{"formula": "CsLaO2", "sg": "P63/mmc", "xc": "DFT (r2SCAN)", "volume [Å³/atom]": 21.1}
{"formula": "CoMnO4", "sg": "Cmmm", "xc": "DFT (r2SCAN)", "density [g/cm³]": 5.56, "energy above competing phases [meV/atom]": 28, "cohesive energy [eV/atom]": 4.75}
{"formula": "PaIr3", "sg": "#221", "xc": "PBEsol, quasi-harmonic to first order", "mean linear thermal expansion at 300 K by PBEsol [10⁻⁶/K]": 6.3, "mean linear thermal expansion from 300 to 1000 K by PBEsol [10⁻⁶/K]": 6.5, "mean Grüneisen parameter at 300 K by PBEsol": 2.15}
{"formula": "CaAu", "sg": "#221", "xc": "DFT (PBEsol)", "density [g/cm³]": 8.66, "states at Fermi level [per eV per atom]": 0.66}
{"formula": "CuI", "sg": "P4/nmm", "xc": "r2SCAN+D4", "holes' least distance to the next band, among the states near their edge [eV]": 0.00, "hole mass in the lightest direction [mₑ]": 0.67, "hole mass in the heaviest direction [mₑ]": 1.35, "holes' distance to the next band at their edge [eV]": 0.00, "mean electron mass within the layers [mₑ]": 0.24, "measured": "CuI (F-43m): hole mass = 1.4 m_e (from emission band temperature shift, exciton-electron collision emission)"}
{"formula": "Zr3As", "sg": "I-4", "xc": "DFT (r2SCAN)", "volume [Å³/atom]": 20.9}
{"formula": "BaPdSi", "sg": "#62", "xc": "a learned potential, on a structure that the potential relaxed and DFT didn't", "volume by a learned potential, on a structure that it relaxed and DFT didn't [Å³ per atom]": 26.00, "formation energy by a learned potential, on a structure that it relaxed and DFT didn't [eV per atom]": -0.666, "energy above rivals by a learned potential, on a structure that it relaxed and DFT didn't [meV per atom]": 91}
{"formula": "tantalum dioxide (TaO2)", "sg": "#113", "xc": "r2SCAN+rVV10", "formation energy [eV/atom]": -2.86}
{"formula": "Ag13OsO6", "sg": "#226", "xc": "DFT (r2SCAN)", "share of sunlight that a flat surface absorbs [%]": 45, "transmittance of daylight through a film 200 nm thick [%]": 0.0, "ratio of the second-greatest to the greatest of the three principal plasma energies": 1, "reflectance at 555 nm [%]": 56, "plasmonic quality −ε1/ε2 at 555 nm": 0.57, "contrast of the reflectance between polarisations at 555 nm [points]": 0}
{"formula": "PbSb2O6-type strontium metaantimonate", "sg": "#162", "xc": "a calculation of effective masses (r2SCAN on HSE06's structure, without spin-orbit coupling)", "hole mass in the lightest direction [mₑ]": 3.18, "hole mass in the heaviest direction [mₑ]": 8.01, "holes' distance to the next band at their edge [eV]": 0.42, "least vertical distance from the electrons' band to the next, near its edge, in r2SCAN [eV]": 2.97, "holes' least distance to the next band, among the states near their edge [eV]": 0.10}
{"formula": "Hf2In5", "sg": "P4/mbm", "xc": "DFT (r2SCAN)", "Fermi velocity [10⁵ m/s]": 4.73}
{"formula": "RhAuZn2", "sg": "#123", "xc": "anisotropic Eliashberg theory in r2SCAN", "superconducting temperature by anisotropic Eliashberg theory in r2SCAN [K]": 0.0}